Computed values

crystal  symmetry  system  theory  Bader charge of the Rh atom in charge state +2 [e]  Bader charge of the Rh atom in charge state +1 [e]  Bader charge of the Rh atom in charge state 0 [e]
zinc-blende GaP  F-43m  Ga-site Rh  DFT-r2SCAN  0.03  0.03  -0.03